Simulation summary

When 27R-SiC (R3m) (biaxial ε_∥ = -0.5%, (0001) plane) is calculated with GFN1-xTB (tight binding), the computed smallest direct gap is 3.114 eV. Experiment gives unstrained SiC (3C, F-43m) a smallest direct gap of 6.0 eV (298 K).
When a 2D form of Mo1 O6 W1 (in-plane ε_xx = ε_yy = +1%) is calculated with HSE06, the computed band gap is 2.68 eV.
When Gd1 O16 V4 Y3 (C222) is calculated with PBE+U, the lattice constant a is 6.373 Å, the lattice constant b is 10.22 Å and the lattice constant c is 10.23 Å.
We ran PBEsol on CsLaCl4 (R-3m) and found that its lowest optical phonon at the zone centre (negative if imaginary) is 44.32 cm⁻¹.